## CsHfCl$_{5}$ (Immm, No. 71)
r2SCAN+rVV10 results
hole effective mass along b: 1.8 m0
hole eff. mass (a direction): 5.1 m0
m$_{h}$* along c: 13 m0

## MgTi$_{3}$S$_{6}$ (P$\bar{3}$m1, No. 164)
r2SCAN+rVV10 results
spin polarization of the current: 72 %